Simulation summary

Fm-3m Cu(111) on I-42d CuBS2(103) was studied in r²SCAN+rVV10, where its shortest interatomic distance across the interface equals 2.28 Å and its interfacial dipole equals 0.485 eV.